First-principles data

polar orthorhombic (Pca21) HfO2 with La on 6.25% of the cation sites and compensating vacancies on 1.56% of the O sites, clamped to the polar phase's (111) plane at +3% biaxial strain, in its own lowest orientation, one quasi-random Hf30La2O63 cell | DFT (PBEsol) (remark: not checked against measurements) | energy relative to the polar Pca21 film 0.0 meV per formula unit
hydroxylated α-cristobalite SiO2(101) (single silanols, 4.9 OH/nm²), band of the O-H stretch of OH bonded to Zr (the highest in wavenumber of 3 such; one mode per cell) at the reacting site before the step Zr-O-H* + Hf(NMe2)4 → Zr-O-Hf(NMe2)3* + HNMe2 (earlier: ZrCl4 binds at O-H and loses Cl as HCl, then H2O replaces the grafted group's Cl with OH, releasing HCl (three times)), 1.6 nm² cell | DFT (PBEsol) | mean length of the stretching bonds 0.965 Å
wurtzite ZnO in P63mc, Cu on Zn's site, charge +1, 2 unpaired electrons, no free-carrier scattering, averaged over directions | HSE06 (partly with r2SCAN force constants) + T-matrix and Boltzmann transport (remark: the same calculation in r2SCAN missed its lab check on dopants that give free carriers; the defect's scattering is probably a little low; leaves out scattering by the defect's spin or reorientation; the change in the bonds probably reaches beyond the atoms calculated; from a small supercell, whose images affect the defect strongly) | threshold defect concentration (lowering the lattice thermal conductivity at 300 K by 10%) 1.8e+19 cm⁻³ | threshold defect concentration (lowering the lattice thermal conductivity at 300 K by 50%) 2.5e+20 cm⁻³
bromellite (beryllia), N_i, charge -1, no free-carrier scattering, 1e20 defects/cm³ | HSE06 (partly with r2SCAN force constants) + T-matrix and Boltzmann transport (remark: the same calculation in r2SCAN missed its lab check on dopants that give free carriers; the defect's scattering is probably a little low) | mean phonon-defect scattering rate (3 THz) 2.9 ns⁻¹ | mean phonon-defect scattering rate (4 THz) 12 ns⁻¹ | mean phonon-defect scattering rate (6 THz) 220 ns⁻¹ | mean phonon-defect scattering rate (8 THz) 160 ns⁻¹ | mean phonon-defect scattering rate (12 THz) 130 ns⁻¹ | mean phonon-defect scattering rate (16 THz) 120 ns⁻¹
gaseous Cu(cyclo[CH2CH2CHCHCH2CHCHCH])(hfac), hfac: hexafluoroacetylacetonate | ωB97X-D3(BJ) | dipole moment 5.14 D
gaseous Mg(NHMe)(NEtMe), name: (ethylmethylamido)(methylamido)magnesium | ωB97M-V without VV10//ωB97X-D3(BJ) | dipole moment 0.71 D
reaction Al(CH3)ClI* → AlClI* + CH3* on Al/Cu-terminated θ-CuAl2(101) | r2SCAN+rVV10//rev-vdW-DF2 (remark: the same calculation in rev-vdW-DF2 missed its lab check) | activation barrier from the adsorbed reactant 0.63 eV | energy of the transition state relative to the gas-phase reactant -1.19 eV
monoclinic gallium(III) oxide, Hf_Ga-Zn_Ga associate, in its lowest form at each charge | DD-r2SCAN (remark: the supercell may bias an open shell's anisotropy; not checked against measurements) | slope of the formation energy with tensile biaxial strain in the (001) plane (charge +1, Fermi level at the valence band top) -233 meV/% | slope of the formation energy with tensile strain under uniaxial stress along [100] (charge +1, Fermi level at the valence band top) -73 meV/%
MoO2Br2* dissociation to MoOBr2* + O* on the (112) face of Si-terminated tetragonal MoSi2 carrying 4.0 N(CH3)2 per nm², 1.24 nm² cell | rev-vdW-DF2 (remark: this method missed its lab check on clean surfaces' barriers; the surface itself rearranges; any barrier to entering the layer is left out) | energy of the transition state relative to the gas-phase reactant -2.25 eV
gaseous Fe(CO)4(N2), name: tetracarbonyl(dinitrogen)iron | ωB97M-V//ωB97X-D3(BJ) (remark: not checked against measurements; far from the other functionals; the double hybrid and the other functionals disagree) | adiabatic ionization energy 6.90 eV
O2 as a molecular interstitial in an amorphous InGaZnO4 matrix, mean over sites beside voids | HISS + transition-state theory with r2SCAN prefactors (remark: a learned potential made the glass; not checked against measurements; it may sooner change its charge at most sites; a lower hop is often missed; one hop doesn't show how mobile it is) | log10 of the lowest-barrier hop's rate per second (charge 0, O2 moves to another place, at 100 °C) -17.2 | log10 of the lowest-barrier hop's rate per second (charge 0, O2 moves to another place, at 250 °C) -8.8 | log10 of the lowest-barrier hop's rate per second (charge 0, O2 moves to another place, at 400 °C) -4.1
bare hexagonal La2O3(0001), ordered monolayer of the carboxylic acid C11H5F17O2 (R-COOH → RCOO* + H*, R = 1H,1H,2H,2H-perfluorodecyl, H* on a surface anion), 2.99 molecules per nm², 2 per cell | rev-vdW-DF2 (remark: includes a rearrangement of the surface) | number of gauche bonds in the tails 1 per cell | mean number of bonds to the surface 4 per molecule | mean bond length from the molecule's O to the surface's La 2.82 Å
amorphous Ga-Zn oxide (Ga:Zn = 1:5), O atom (bonded to 1 Ga and 3 Zn; 3.73 Å from the defect) at interstitial H (charge -1; as a hydroxyl; nearest metals Zn at 2.5 Å, Zn at 2.5 Å, Zn at 3.3 Å, Zn at 3.4 Å and Zn at 3.6 Å) | HSE06 on r2SCAN geometries (remark: such values missed their lab check; a learned potential made the glass; it may ionize in a larger cell; metals trap two of the electrons, and in HSE06 such forms are almost never as stable as charge +1) | quadrupole coupling C_Q of ¹⁷O 2.81 MHz
Cl-substituted 2H-WS2 (P63/mmc, 1.56% of S replaced, N_Cl = 5.7×10²⁰ cm⁻³), bulk layered crystal, periodic array of neutral dopants, at the undoped r2SCAN+rVV10 lattice, site symmetry m | r2SCAN+rVV10 (remark: not checked against measurements; another form is close in energy, and other methods may prefer it) | mean linear lattice strain if the cell were freed 0.053 % | lattice strain along c if the cell were freed 0.115 % | lattice strain perpendicular to c if the cell were freed 0.022 % | linear lattice strain per dopant density 0.93 Å³ | calculated change in the band gap from the dopants' lattice strain alone 0.006 eV
ordered Mg0.125Zn0.875Se in #216, Si_Zn, an ordered alloy, on the 24g site with 4 Se neighbours at a mean 2.46 Å | DD-RSH-CAM (remark: a further charge may be stable) | highest stable charge 2 e | lowest stable charge 0.00 e
bare (0001)-oriented Ru, band of the antisymmetric Mo-O stretch of O bonded to Mo and Ru (one mode per cell) at the reacting site before the step MoO2Cl* → MoO2* + Cl* (earlier: MoO2Cl2 dissociates at its bond to Cl), 1.0 nm² cell | DFT (PBEsol) (remark: such values missed their lab check in r2SCAN+rVV10) | harmonic wavenumber 745 cm-1
nickel monoaluminide in #221, randomly distributed substitutional W on Al sites, 6.1 per 100 lattice sites, or 12% of the Al sites | DFT (PBEsol) | density of states at the Fermi level 0.48 states/(eV atom)
interstitial Y in amorphous TaB2, relaxed from the largest voids, mean over sites | r2SCAN meta-GGA (remark: a learned potential made the glass) | Bader charge of Y (at rest) 1.63 e | Bader volume of Y (at rest) 12.5 Å³ | magnetic moment of Y (at rest) 0 μB | distance from Y to its nearest atom (at rest) 2.42 Å
the aqueous cleavage of the Ti-N bond of Ti(OOH)(OH)2-NHTi(OH)3 (a cluster model of titanium nitride in peroxide) by H3PO4, 3 further explicit waters, etchant at 1 mol/L, a path on which the metal first binds the new group | ωB97M-V/SMD//B3LYP-D4 (remark: this method missed its lab check; the metal has fewer neighbors than in many solids, so may react far more easily than its film; the metal may hold too few waters; ωB97M-V's barriers on metals are below measured ones; forms with a further bridge, which can be much lower, were left out) | gas-phase electronic part of the Gibbs energy barrier at 25 °C 68.0 kJ/mol | continuum solvation part of the Gibbs energy barrier at 25 °C -29.2 kJ/mol | zero-point part of the Gibbs energy barrier at 25 °C -6.3 kJ/mol | thermal enthalpy part of the Gibbs energy barrier at 25 °C -0.3 kJ/mol | entropic (-TΔS) part of the Gibbs energy barrier at 25 °C -1.0 kJ/mol
initially bare TiN(100), with N replaced by 2 O at 1.4 per nm², recoil ejection of TiO from the surface, kick along the outward normal to the group TiO as a whole with ligands that it shared with its neighbours, which has 4 Ti-N and 4 O-Ti bonds to the surface and whose Ti lies 2.24 Å below the highest atom, 0.71 nm² cell at 0 K, one trajectory after a recoil of 12.45 eV | r2SCAN molecular dynamics | magnetic moment within the TiO's atomic spheres (at 8.82 fs) 0.76 μB | magnetic moment within the TiO's atomic spheres (at 18.4 fs) 1.04 μB | magnetic moment within the TiO's atomic spheres (at 29.06 fs) 1.20 μB | magnetic moment within the TiO's atomic spheres (at 42.02 fs) 1.08 μB | magnetic moment within the TiO's atomic spheres (at 60.04 fs) 1.41 μB | magnetic moment within the TiO's atomic spheres (at 82.49 fs) 1.42 μB
C in Fd-3m, interstitial Mg, charge -2, no free-carrier scattering | HSE06 (partly with r2SCAN force constants) + T-matrix and Boltzmann transport (remark: the same calculation in r2SCAN missed its lab check on dopants that give free carriers; from a small supercell, whose images affect the defect strongly) | threshold defect concentration (lowering the lattice thermal conductivity at 300 K by 10%) 8.7e+17 cm⁻³ | threshold defect concentration (lowering the lattice thermal conductivity at 300 K by 50%) 1.1e+19 cm⁻³
chlorine substituting for oxygen in amorphous indium zinc oxide with In:Zn = 2:1, at an O site originally bonded to In at 2.05 Å, In at 2.10 Å, In at 2.20 Å, In at 2.34 Å | r2SCAN meta-GGA (remark: a learned potential made the glass; not checked against measurements; one site in one model) | Fermi level, counted upwards from the conduction band minimum, at which the ion takes two electrons and parts into a neutral O vacancy and a distant ion (charge +1) 0.85 eV
purple gold in #225, Nb_Au, rich limits set by the pure elements or spontaneous vacancies, ignoring other compounds | optB86b-vdW on r2SCAN geometries (remark: not checked against measurements) | solution energy (Au-rich, Nb from bulk Nb) 3.74 eV | solution energy (Al-rich, Nb from bulk Nb) 2.41 eV
reaction SiH3Cl* → SiH2Cl* + H* on Ni-terminated δ-Ni2Si(100) (axes b < a < c) precovered with 2.9 PF3 per nm², 1.05 nm² cell | r2SCAN+rVV10//rev-vdW-DF2 (remark: the same calculation in rev-vdW-DF2 missed its lab check on clean surfaces' barriers; an adsorbed state may be short-lived; it may split as it lands) | activation barrier from the adsorbed reactant 0.00 eV